{"compound": "an SnS-type monolayer of PbSnSSe (Sn and S above, Pb and Se below)", "system": "uniform polarization reversal at fixed lattice", "method": "r²SCAN", "remark": "not checked against measurements", "energy barrier ΔE for ferroelectric switching [meV per 4-atom cell]": 87.42}
{"compound": "monolayer Pb2SSe in the SnS structure, Pb and S on top, Pb and Se at the bottom", "system": "uniform polarization reversal at fixed lattice", "method": "r²SCAN", "remark": "not checked against measurements", "energy barrier ΔE for ferroelectric switching [meV per 4-atom cell]": 4.00}
{"compound": "an SnS-type monolayer of SnSiSeTe (Si and Se above, Sn and Te below)", "system": "uniform polarization reversal at fixed lattice", "method": "HSE06 on r²SCAN+rVV10 geometries", "remark": "not checked against measurements; not at this method's own saddle", "energy barrier ΔE for ferroelectric switching [meV per 4-atom cell]": 757.37}